- TlTaF6 in P312: r²SCAN net magnetic moment μ 0.0 μ_B/atom
- Cd4SnBi4 in I-4: r²SCAN net magnetic moment μ 0.0 μ_B/atom
- La3Zn3SbSi2O14 in P321: HSE06 net magnetic moment μ 0.0 μ_B/atom
- Heusler Ni₂VGa: r²SCAN net magnetic moment μ 0.0 μ_B/atom
- Ag₂PbSnI₆ in R3: r2SCAN+rVV10 net magnetic moment μ 0.0 μ_B/atom
- RbKPd2F6 in Pmn21: r²SCAN net magnetic moment μ 0.0 μ_B/atom
- NaCu3HfS4 in P-43m: PBE net magnetic moment μ 0.0 μ_B/atom
- NiRuAl₂ in Fm3̄m: r²SCAN net magnetic moment μ 0.0 μ_B/atom
- BaCu₆S₄ in I4/mmm: r²SCAN net magnetic moment μ 0.0 μ_B/atom
- Ag2CdO4 in I41/a: r²SCAN net magnetic moment μ 0.0 μ_B/atom
- GeSi₂P₄ in I4̄: r²SCAN net magnetic moment μ 0.0 μ_B/atom
- BaCu₈P₄ in I4/m: PBE net magnetic moment μ 0.0 μ_B/atom
- CoTcCl₅ in C2/m: r2SCAN+U+rVV10 net magnetic moment μ 0.0 μ_B/atom
- KPbNbTcO6 in Ima2: r2SCAN+rVV10 (remark: the magnetic order is undecided) net magnetic moment μ 0.0 μ_B/atom
- L12 Pt₃Sn: PBE net magnetic moment μ 0.0 μ_B/atom
- CaB2Se4 in Cccm: r2SCAN+rVV10 net magnetic moment μ 0.0 μ_B/atom
- RbPt₄Si₄ in I4/m: r²SCAN net magnetic moment μ 0.0 μ_B/atom
- BF₃ in P2₁2₁2₁: r2SCAN+D4 net magnetic moment μ 0.0 μ_B/atom
- Hg3SbF6 in P-31m: r2SCAN+rVV10 net magnetic moment μ 0.0 μ_B/atom
- KAu2As in R-3m: HSEsol net magnetic moment μ 0.0 μ_B/atom
- MgF2 in I41/amd: HSE06 net magnetic moment μ 0.0 μ_B/atom
- Hf₂CrRe₃ in P6₃/mmc: PBE net magnetic moment μ 0.0 μ_B/atom
- B-Ta2O5 in C2/c: r2SCAN+U net magnetic moment μ 0.0 μ_B/atom
- CoNi₄In in F4̄3m: r²SCAN net magnetic moment μ 0.5 μ_B/atom